First-principles data

| Crystal | Symmetry | System | Method | Remark | Result | experimental value |
|---|---|---|---|---|---|---|
| trigonal MoHf2Se3Te3 | P3m1, No. 156 | fixed MoW2Se3Te3 cell | rev-vdW-DF2 | - | D(E) averaged from about 0.2 eV below to about 0.2 eV above E_F 0.389 states/eV per atom | - |
| tetragonal V6WNb | P4/mmm, No. 123 | - | DFT (LDA) | - | D(E) averaged from about 0.2 eV below to about 0.2 eV above E_F 1.645 states/eV per atom | - |
| rhombohedral Ti2InN | R3m, No. 160 | - | rSCAN | - | D(E) averaged from about 0.2 eV below to about 0.2 eV above E_F 0.556 states/eV per atom; average Fermi velocity 2.840 10⁵ m/s | - |
| monoclinic Ba3Zn2Sn4 | C2/m, No. 12 | +2% biaxial strain parallel to (001) | optB88-vdW | - | D(E) averaged from about 0.2 eV below to about 0.2 eV above E_F 0.238 states/eV per atom | - |
| C2Si3 | Imma | at 4.5 GPa | AM05 | doubtful | D(E) averaged from about 0.2 eV below to about 0.2 eV above E_F 0.174 states/eV per atom | - |
| CrCo2PdN | P4/mmm | - | MGGAC | - | D(E) averaged from about 0.2 eV below to about 0.2 eV above E_F 0.666 states/eV per atom; near-E_F spin polarization -0.57 %; highest spin moment of any atom 2.893 μB | - |
| cubic MgIrNiGa | F-43m, No. 216 | - | vdW-DF-C09 | - | D(E) averaged from about 0.2 eV below to about 0.2 eV above E_F 0.445 states/eV per atom; average Fermi velocity 5.042 10⁵ m/s; isotropic shear modulus μ (Hill approximation) 50.01 GPa; Hill Young's modulus E_H 136.8 GPa; C11 189.5 GPa; C12 162.8 GPa | - |
| La4NiAg2Ga | R-3m | on the lattice of La4AuAg2Ga | DFT-r2SCAN | - | D(E) averaged from about 0.2 eV below to about 0.2 eV above E_F 0.714 states/eV per atom | - |
| orthorhombic Ce2FeGe4 | Amm2, No. 38 | - | AM05+U | - | D(E) averaged from about 0.2 eV below to about 0.2 eV above E_F 1.569 states/eV per atom; near-E_F spin polarization -22.37 %; highest spin moment of any atom 0.821 μB | - |
| MgGdPd4In2 | R-3m | - | LDA (VWN) | - | D(E) averaged from about 0.2 eV below to about 0.2 eV above E_F 0.390 states/eV per atom; near-E_F spin polarization -2.62 %; highest spin moment of any atom 6.941 μB | - |
| B2 ScZn | - | - | DFT-PBEsol | - | D(E) averaged from about 0.2 eV below to about 0.2 eV above E_F 0.961 states/eV per atom; average Fermi velocity 3.355 10⁵ m/s | - |
| LaPo | Fm-3m | - | DFT-PBEsol | - | D(E) averaged from about 0.2 eV below to about 0.2 eV above E_F 0.764 states/eV per atom; average Fermi velocity 5.952 10⁵ m/s; isotropic shear modulus μ (Hill approximation) 19.26 GPa; Hill Young's modulus E_H 51.74 GPa; C11 143.5 GPa; C12 10.60 GPa | - |
| tetragonal Co5Ni3 | I-4m2, No. 119 | - | r2SCAN-L | - | D(E) averaged from about 0.2 eV below to about 0.2 eV above E_F 0.877 states/eV per atom; near-E_F spin polarization -70.86 %; highest spin moment of any atom 1.749 μB | - |
| Fe3Sn | P63/mmc | -0.5% biaxial strain in the (10-10) plane | TM | - | D(E) averaged from about 0.2 eV below to about 0.2 eV above E_F 0.597 states/eV per atom; near-E_F spin polarization -0.21 %; highest spin moment of any atom 2.292 μB | unstrained Fe3Sn (D0_19, P63/mmc): ordered moment = 2.27 μB (for Fe, 77 K) |
| δ′-Ti2N | - | under uniaxial strain of +1.2% in the [001] direction | DFT-r2SCAN | - | D(E) averaged from about 0.2 eV below to about 0.2 eV above E_F 0.412 states/eV per atom; elastic strain energy 1.412 meV atom⁻¹; axial stress under uniaxial loading (tensile positive) 3.318 GPa | - |
| MgLa3Ru | Pm-3m | - | rSCAN | - | D(E) averaged from about 0.2 eV below to about 0.2 eV above E_F 0.924 states/eV per atom | - |
| tetragonal Sc4MoIr3 | I4/mmm, No. 139 | - | DFT-PBEsol | - | D(E) averaged from about 0.2 eV below to about 0.2 eV above E_F 0.966 states/eV per atom; isotropic shear modulus μ (Hill approximation) 63.05 GPa; Hill Young's modulus E_H 167.3 GPa; C11 252.6 GPa; C12 108.8 GPa; C13 123.0 GPa | - |
| orthorhombic LaCe5IrSe2 | Amm2, No. 38 | - | DFT-PBEsol | - | D(E) averaged from about 0.2 eV below to about 0.2 eV above E_F 2.794 states/eV per atom | - |
| MgPd5Cd2 | I4/mmm | - | DFT-r2SCAN | - | D(E) averaged from about 0.2 eV below to about 0.2 eV above E_F 0.218 states/eV per atom; isotropic shear modulus μ (Hill approximation) 40.06 GPa; Hill Young's modulus E_H 109.3 GPa; C11 198.1 GPa; C12 74.85 GPa; C13 130.1 GPa | - |
| FeMgSe | P-3m1 | - | DFT (LDA) | - | D(E) averaged from about 0.2 eV below to about 0.2 eV above E_F 0.738 states/eV per atom; near-E_F spin polarization -64.25 %; highest spin moment of any atom 2.257 μB | - |
| tetragonal PtB | I4_1/amd, No. 141 | - | DFT (LDA) | - | D(E) averaged from about 0.2 eV below to about 0.2 eV above E_F 0.467 states/eV per atom | - |
| monoclinic Cu2Ni3Sn2 | C2/m, No. 12 | under 9 GPa | SCAN | - | D(E) averaged from about 0.2 eV below to about 0.2 eV above E_F 0.529 states/eV per atom | - |
| orthorhombic TiAlMo5 | Fmm2, No. 42 | under 6 GPa | DFT (LDA) | - | D(E) averaged from about 0.2 eV below to about 0.2 eV above E_F 0.700 states/eV per atom | - |
| rhombohedral W2Ru5 | R-3m, No. 166 | +2.4% biaxial strain parallel to (0001) | vdW-DF3-opt1 | - | D(E) averaged from about 0.2 eV below to about 0.2 eV above E_F 1.153 states/eV per atom | - |
| tetragonal Bi | I4/mmm, No. 139 | - | DFT-HSE06 | - | D(E) averaged from about 0.2 eV below to about 0.2 eV above E_F 0.559 states/eV per atom; average Fermi velocity 15.89 10⁵ m/s | - |
| orthorhombic TiWMoCo | Imm2, No. 44 | - | DFT-HSE06 | doubtful: the cells may be in different spin or electronic states, so their differences needn't come from the stated change | D(E) averaged from about 0.2 eV below to about 0.2 eV above E_F 0.564 states/eV per atom | - |
| monoclinic CuSiS2Se | C2/m, No. 12 | +3.6% equibiaxial strain in (001), other strain components zero | EV93 | - | D(E) averaged from about 0.2 eV below to about 0.2 eV above E_F 0.697 states/eV per atom | - |
| tetragonal CoPtPdNi5 | P4/mmm, No. 123 | - | DFT-r2SCAN | - | D(E) averaged from about 0.2 eV below to about 0.2 eV above E_F 0.980 states/eV per atom; near-E_F spin polarization -68.34 %; highest spin moment of any atom 2.083 μB | - |
| Ti3MoAl2 | P-3m1 | - | MS-B86bl | doubtful: the average over energy may be far from the value at the Fermi level itself, and can even change the other way | D(E) averaged from about 0.2 eV below to about 0.2 eV above E_F 0.409 states/eV per atom | - |
| monoclinic HfWSe4 | P2/m, No. 10 | +2.25% equibiaxial strain in (001), other strain components zero | DFT-HSE06 | - | D(E) averaged from about 0.2 eV below to about 0.2 eV above E_F 0.479 states/eV per atom | - |
| monoclinic Ru2Ta2C3 | C2/m, No. 12 | - | r2SCAN+rVV10 | - | D(E) averaged from about 0.2 eV below to about 0.2 eV above E_F 0.336 states/eV per atom | - |
| monoclinic Fe2TeSeS2 | Pm, No. 6 | under 4 GPa | WC | - | D(E) averaged from about 0.2 eV below to about 0.2 eV above E_F 0.182 states/eV per atom | - |